Calculated properties

hybrid DFT (HSE06) run on CdSb2 (space group Pa-3) (remark: doubtful: it includes the strain energy of another functional's geometry) finished: energy difference ΔE with respect to the I4122 phase = 247.2 meV atom⁻¹